Simulation summary

Formula, Method, Energy change from the start [eV]
"Si: the Si(001) surface with 1 C, 2 F and 1 H added, and 1 Si removed, structure bbf8d9", PBEsol, 0.06